Computed values

C₁₂H₁₀Cl₂HgN₂O₄ in P-1, no. 2 was studied in DD-PBE0, where its calculated band gap equals 5.22 eV. Within r2SCAN+D3(BJ), Sc₄As₃S in Cmmm, no. 65 (lattice parameters set to Sc₄P₃S values) is found to have a calculated band gap of 0.00 eV. MoW2S8 in P-3m1 was studied in HSE06+D3(BJ), where its calculated band gap equals 0.00 eV. K₄Ag₃AuZr₂S₈ in C2, no. 5 (uniaxially strained by +1.6% along [001], zero transverse strain) was studied in PBE0-1/3, where its calculated band gap equals 3.84 eV. Within HSE06, InGaAlTe₄ in P-42₁m, no. 113 (P-4-type order, 33% pairs of dissimilar atoms) is found to have a calculated band gap of 0.00 eV. C₁₄H₄S₁₂ in P-1, no. 2 was studied in HSE06+D3(BJ), where its calculated band gap equals 2.01 eV. Within HSE06, CuNi₂IO₆ in R3, no. 146 (remark: doubtful) is found to have a calculated band gap of 0.00 eV. Within PBEsol, Ga3Se2 in R-3m is found to have a calculated band gap of 0.00 eV. Within LDA, Au₂GaSn₂ in Cmc2₁, no. 36 (under uniaxial strain of +1.2% in the [010] direction) is found to have a calculated band gap of 0.00 eV. Within HSE06, SmNiRuGe₂ in I-4m2, no. 119 (at p = 1.5 GPa) is found to have a calculated band gap of 0.00 eV. RhAgNiAl₅ in P3m1, no. 156 (at p = 6 GPa) was studied in HSE12s, where its calculated band gap equals 0.00 eV. RbNbH₆ in Pmmm, no. 47 (at p = 2.5 GPa) was studied in optB88-vdW, where its calculated band gap equals 0.00 eV.